Computed values

Task: estimate the HSE06 ΔSCF on r2SCAN+rVV10 geometries result for a C atom (in C9H17N2O3Zr; bonded to 3 H and N; one of 3 alike) of the adsorbed product of the step O-Zr(C5H5)(NMe2)2* + O3 → O-Zr(C5H5)(NMe2)(NMeCH2-OOOH)* (earlier: ZrCp(NMe2)3 binds at O-H and loses NMe2 as HNMe2) on SiO2(101) (α-cristobalite, single SiOH: 4.9 nm⁻²) (coverage 0.61 per nm²) (remark: its lab check passed, but had no case like this; the product may have lower forms).
Answer: core-level C 1s binding energy (from the vacuum level of the adsorbate-free surface, calibrated to one measured line) 291.15 eV

Task: estimate the r2SCAN+rVV10 result for an isolated slab with 8 metal-atom layers built from bulk P21/c HfO2 in the (110) orientation (with 3 HF taken up on each face per 38 Å² cell) (remark: not checked against measurements).
Answer: mean cation Bader charge in cation layer 1 (counted from the surface, mean of both faces) 2.70 e, mean cation Bader charge in cation layer 2 (counted from the surface, mean of both faces) 2.67 e, mean cation Bader charge in cation layer 3 (counted from the surface, mean of both faces) 2.66 e and mean cation Bader charge in cation layer 4 (counted from the surface, mean of both faces) 2.66 e

Task: estimate the LAK on r2SCAN geometries result for a Zn atom (neighbours O at 1.88, 1.93 and 1.98 Å; H at 1.59 Å; nearest metal Ga at 2.97 Å; 1.59 Å from the defect) at interstitial H (charge 0; as H on metal; nearest metals Zn at 1.6 Å, Zn at 1.7 Å, Zn at 2.6 Å, Zn at 2.7 Å and Ga at 3.3 Å) in amorphous Ga-Zn-O with Ga:Zn = 1:5 (remark: a learned potential made the glass; the structure isn't a minimum in HSE06; this form is never the stable one in HSE06).
Answer: net s spin on the atom (in its PAW sphere) 0.003 electrons, net p spin on the atom (in its PAW sphere) 0.012 electrons and net d spin on the atom (in its PAW sphere) 0.072 electrons

Q: What does PBE0-D3(BJ)//ωB97X-D3(BJ) give for the gas-phase dissociative ionization e⁻ + Ru(C4H6)(CO)3 → Ru(CO)3 + 1,3-C4H6⁺ + 2 e⁻ (ligand: butadiene) (remark: not checked against measurements)?
A: The thermochemical threshold energy at 0 K is 11.44 eV.

Q: What does scalar-relativistic LDA give for the Ru + I system (two neutral atoms in free space) (lowest electronic state found, head-on collision, by centre-of-mass energy) (remark: not checked against measurements)?
A: The distance of closest approach (at 1000 eV) is 0.713 Å and the distance of closest approach (at 3000 eV) is 0.514 Å.

Task: estimate the optB88-vdW//rev-vdW-DF2 result for Ti(CH3CH(CH2)CH3)Cl3* + H* → TiCl3* + CH3CH(CH3)CH3* on the Al-terminated Al3Ti(110) surface (remark: this method puts whole depositions too far uphill).
Answer: reaction energy (each species adsorbed separately) -0.31 eV

Task: estimate the r²SCAN result for interstitial S diffusion in corundum (Al2O3) (path: the lowest for long-range travel, charge +2) (remark: a rival form or path lies close; it may have changed its form; not checked against measurements).
Answer: migration barrier at +2% biaxial strain in the (001) plane 2.120 eV

Task: estimate the transition-state theory on optB88-vdW//r2SCAN+rVV10 result for MoCl5 adsorbed on a full inhibitor layer of pinacolborane (bound by HBpin + H* → BC6H12O2* + H2; 1.7 per nm²), less one molecule per cell, on a-Si3N4 with an areal density of 4.3 per nm² for NH2 and 4.3 per nm² for NH (1.16 nm² cell) (remark: not checked against measurements; one patch of a glass that a learned potential made; the slab has a lower form; with estimated vibrations).
Answer: Arrhenius activation energy of molecular desorption (400 °C) 1.69 eV, log10 of the rate constant of molecular desorption in s⁻¹ (250 °C) 3.4, log10 of the rate constant of molecular desorption in s⁻¹ (400 °C) 7.1 and log10 of the rate constant of molecular desorption in s⁻¹ (550 °C) 9.4

Task: estimate the optB88-vdW//r2SCAN+rVV10 result for the reaction [C11H19O2]* + HfCl4 → Cl* + [C11H19O2]HfCl3* at a full inhibitor layer of 2,2,6,6-tetramethyl-3,5-heptanedione (enol) (bound by Hthd → C11H19O2* + ½ H2; 1.3 per nm²) on clean (110) surface of tungsten (1.48 nm² cell) (remark: not checked against measurements; from a constrained structure, not a true saddle; the top may be a constrained point on the way into the layer).
Answer: transition-state energy (relative to the separated reactants) 0.19 eV

Task: estimate the ωB97X-D3(BJ) result for the reactant complex (RC) for MoOF4 + Si(OOH)(OSiH3)3 → MoO(OOSi(OSiH3)3)F3 + HF in the gas phase (singlet; second reactant: a molecular model of a hydroperoxide; surface modeled: silica).
Answer: entropy at 298 K and 1 bar relative to the separated reactants -192.7 J/(mol K), Mo-O distance (additional bond between the two reactants) 2.39 Å, Mo-O Mayer bond order (additional bond between the two reactants) 0.24 and total Hirshfeld charge on the first reactant's atoms -0.04 e

Task: estimate the r²SCAN result for an O atom (bonded to 1 In and 2 Ga; 3.70 Å from the defect) at an O vacancy (charge +2; the missing O was bonded to 1 Ga and 2 Zn; nearest metals Zn at 2.0 Å, Ga at 2.1 Å, Zn at 2.3 Å, In at 3.5 Å and Ga at 3.6 Å) in amorphous multicomponent oxide with In, Ga and Zn cations in a mole ratio of 4:2:3 (remark: not checked against measurements; a learned potential made the glass; without the cell's charged background, about 0.2 eV higher per unit of positive charge; with the core hole its sign may differ).
Answer: initial-state O 1s binding-energy shift (relative to its element's mean in the defect-free film) 0.41 eV and initial-state O 1s binding-energy shift (relative to the same atom without the defect) -0.06 eV

Q: What does r²SCAN give for interstitial O in amorphous In-Zn oxide (In:Zn = 1:1) (at a site where it rests at charge 0 as a peroxide ion, with O bonded to In at 2.19 Å, In at 2.23 Å, In at 2.30 Å, and O bonded to Zn at 1.99 Å, In at 2.27 Å) (remark: a learned potential made the glass; not checked against measurements, and a related check on crystals missed; a single hole may be bound too weakly; one site in one model; includes a lasting rearrangement of the glass)?
A: The effective correlation energy U is 0.06 eV.

Q: What does LAK with a full core hole on r2SCAN geometries give for an O atom (of a hydroxyl; neighbours In at 2.19 Å (which has 6 O), In at 2.20 Å (5 O), In at 2.29 Å (5 O); H at 0.997 Å; 1.0 Å from the defect) at interstitial H (charge +1; as a hydroxyl; nearest metals In at 2.5 Å, In at 2.7 Å, In at 2.7 Å, Zn at 2.7 Å and Ga at 2.7 Å) in amorphous InGaZnO4 quenched at 3 K/ps (1 eV broadening, energy scale calibrated to ZnO's measured peak) (remark: not checked against measurements; a learned potential made the glass)?
A: The peak cross-section of the O K-edge absorption (1st of 2 peaks) is 1.02 Mb and the peak cross-section of the O K-edge absorption (2nd of 2 peaks) is 1.68 Mb.

Q: What does scalar-relativistic Hartree-Fock give for the N + Mo system (two neutral atoms in free space) (lowest electronic state found, head-on collision, by centre-of-mass energy) (remark: not checked against measurements)?
A: The distance of closest approach (at 1 eV) is 1.453 Å, the distance of closest approach (at 3 eV) is 1.348 Å, the distance of closest approach (at 10 eV) is 1.196 Å, the distance of closest approach (at 30 eV) is 1.026 Å, the distance of closest approach (at 100 eV) is 0.824 Å and the distance of closest approach (at 300 eV) is 0.630 Å.

Task: estimate the HSE06 result for C incorporated on the O sublattice (C(O)) in hexagonal La2O3 (charge -1, spin 1/2, on the O site with 6 La at a mean 2.73 Å, about D3d symmetry, nucleus: C with 6 La at 2.73 to 2.74 Å, part of the defect and with the most spin).
Answer: principal ¹³C hyperfine value (smallest in size) -38.9 MHz, principal ¹³C hyperfine value (middle in size) -38.9 MHz, principal ¹³C hyperfine value (largest in size) 127 MHz and core-polarization part of the isotropic ¹³C hyperfine coupling -68.1 MHz

Q: What does r²SCAN give for a regular Hf-O bond near the interface of monoclinic HfO2(001) on amorphous SiO2 (0.3 Å into the monoclinic HfO2 from interface 1, total charge 0, reaction: Hf-O + H2O → Hf-OH + H-O) (remark: one path at one site in one model; not checked against measurements)?
A: The forward barrier is 1.48 eV, the reverse barrier is 0.88 eV and the reaction energy (final less initial state) is 0.59 eV.

Q: What does transition-state theory on rev-vdW-DF2//r2SCAN+rVV10 (no better than guessing on published processes) give for the initial uptake of WCl5 with no inhibitor on bare (100) face of TiN vs. amorphous Al2O3 with 7.2 OH per nm² (precursor at 10 Pa) (remark: this method missed its lab check on sticking probabilities; first steps on ideal surfaces, not a film's selectivity; one patch of a glass that a learned potential made; the slab has a lower form; this approach missed its lab check on selectivity; uptake on TiN(100) may be too high)?
A: The log10 of the uptake rate on TiN(100) over that on Al2O3 (250 °C) is 0.0, the log10 of the uptake rate on TiN(100) over that on Al2O3 (400 °C) is 0.0 and the log10 of the uptake rate on TiN(100) over that on Al2O3 (550 °C) is 0.0.

Q: What does r2SCAN+rVV10 give for the reaction Hf(OtBu)4 → C16H35HfO4* + H* (by C-H scission; Hf(OtBu)4 = tetrakis(tert-butoxo)hafnium) at a full inhibitor layer of 3-hexyne (bound by hexyne → C6H9* + ½ H2; 3.2 per nm²) on bare Ru(0001) (1.57 nm² cell) (remark: an unconfirmed saddle; the inhibitors move aside, over an unknown barrier)?
A: The Bader charge of the reacting C atom at the transition state is -0.19 e and the Bader charge of the reacting H atom at the transition state is -0.08 e.

Task: estimate the HSE06 on r2SCAN geometries result for an O atom (bonded to 2 In and 1 Zn at 1.87 to 2.11 Å) in amorphous multicomponent oxide with In, Ga and Zn cations in a mole ratio of 2:1:2 (defect-free, quenched sample 1) (remark: such values missed their lab check; a learned potential made the glass).
Answer: quadrupole coupling C_Q of ¹⁷O 4.90 MHz

Q: What does r²SCAN give for an O atom (bonded to 2 Ga and 1 Zn; 3.87 Å from the defect) at an O vacancy (charge +2; the missing O was bonded to 1 In, 1 Ga and 2 Zn; nearest metals Zn at 1.7 Å, Zn at 2.1 Å, Ga at 2.3 Å, In at 2.7 Å and Zn at 3.1 Å) in amorphous multicomponent oxide with In, Ga and Zn cations in a mole ratio of 1:1:4 (remark: not checked against measurements; a learned potential made the glass; without the cell's charged background, about 0.2 eV higher per unit of positive charge; with the core hole its sign may differ)?
A: The initial-state O 1s binding-energy shift (relative to its element's mean in the defect-free film) is 0.24 eV and the initial-state O 1s binding-energy shift (relative to the same atom without the defect) is -0.10 eV.

Task: estimate the B2GP-PLYP-D3(BJ)//ωB97X-D3(BJ) result for the gas-phase dissociative ionization e⁻ + SnMeBr2 → SnBr2 + CH3⁺ + 2 e⁻ (remark: not checked against measurements).
Answer: thermochemical threshold energy at 0 K 10.68 eV

Q: What does HISS give for Rh at an interstitial site (Rh(i)) in GaN (net spin 2 μB at charge +1 and 1 μB at charge 0)?
A: The mass-weighted displacement ΔQ between the charge states (+1/0) is 11.27 amu^½ Å and the largest displacement of an atom between the charge states (+1/0) is 0.94 Å.

Task: estimate the r2SCAN-D4//ωB97X-D3(BJ) result for the abstraction reaction MoBr4 + CH3 → MoBr3 + CH3Br in the gas phase (remark: the same calculation in ωB97M-V missed its lab check on transition metals' reaction enthalpies).
Answer: reaction enthalpy at 298 K 18.6 kJ/mol

Task: estimate the r2SCAN+rVV10 result for the reaction Si-CH3 + HF → Si-F + CH4 of one molecule with one Si-CH3 bond in carbon-doped oxide (SiCOH) with two CH3 for every three Si (amorphous Si27C18O45H54 model) (lowest found in a search over such bonds) (remark: barely checked against measurements; the glass is a bond-switching model; probably about 0.2 eV too low, to judge by coupled cluster on molecules).
Answer: transition-state energy (relative to the free gas and the empty glass) 1.24 eV